Computed values

Formula  Functional  Hole barrier from the film into the substrate [eV]  Electron barrier from the substrate into the film [eV]
film of AlF3(10-14) on orthorhombic BaTiO3(010)  r²SCAN+rVV10 with HSE06 band edges  -4.07  3.16
film of cubic ZnS(110) on PtO2(110)  r²SCAN+rVV10 with HSE06 band edges  -0.531  0.760
film of Cu2ZnSiTe4(001) on LaOF(001)  r²SCAN+rVV10 with HSE06 band edges  2.33  -3.18
P63/mmc CuScO2(11-22) on I-42d CuInS2(101)  r²SCAN+rVV10 with HSE06 band edges  -0.611  1.85